1. am-SiO2 with 4.1 F per nm² of surface, ligand transfer F* + BCl3 → Cl* + BFCl2, which hands Cl to a top Si atom (originally bonded to 3 O and 1 F), periodic surface cell, 1.45 nm² in area: transition-state theory on ωB97M-V//r²SCAN+rVV10 with a CCSD(T) cluster correction (remark: r2SCAN+rVV10 missed its lab check on barriers; one patch of a glass that a learned potential made) log10 of the rate in s⁻¹ at which a free site reacts over the barrier with the gas at 1 Torr, 150 °C -15.3, log10 of the rate in s⁻¹ at which a free site reacts over the barrier with the gas at 1 Torr, 250 °C -12.2, log10 of the rate in s⁻¹ at which a free site reacts over the barrier with the gas at 1 Torr, 350 °C -10.1, log10 of the unimolecular rate constant in s⁻¹ at 150 °C, adsorbed state to transition state -9.5, log10 of the unimolecular rate constant in s⁻¹ at 250 °C, adsorbed state to transition state -5.5, log10 of the unimolecular rate constant in s⁻¹ at 350 °C, adsorbed state to transition state -2.8
2. Si(100)-(2×1), with one H on each dimer atom, etch step (*Si)2(*SiH)Si(CH3) + HCl(g) → (*Si)2SiCl(CH3) + *SiH2 (HCl breaking the Si-Si dimer bond), 1.18 nm² cell: transition-state theory on rev-vdW-DF2//r²SCAN+rVV10 (remark: r2SCAN+rVV10 missed its lab check on barriers) log base 10 of the number of barrier crossings per second per open site from the gas at 25 °C and 1 Torr -13.0, log base 10 of the number of barrier crossings per second per open site from the gas at 250 °C and 1 Torr -6.2, log base 10 of the number of barrier crossings per second per open site from the gas at 600 °C and 1 Torr -2.5, common logarithm of the rate coefficient in s⁻¹ for crossing the barrier from the adsorbed state at 25 °C -6.3, common logarithm of the rate coefficient in s⁻¹ for crossing the barrier from the adsorbed state at 250 °C 1.4
3. Si0.5Ge0.5(100), with OH on each dimer's Si and H on its Ge, on alternate sides of the row, reaction O-H* + HfCl4 → O-HfCl3* + HCl (first ligand exchange), 1.22 nm² cell: transition-state theory on RPBE//r²SCAN+rVV10 (remark: r2SCAN+rVV10 missed its lab check on barriers; one random arrangement of the alloy) decadic logarithm of the rate per available site in 1/s, from the gas phase over the barrier, at 1 Torr and 300 °C -5.0, decadic logarithm of the rate per available site in 1/s, from the gas phase over the barrier, at 1 Torr and 400 °C -4.1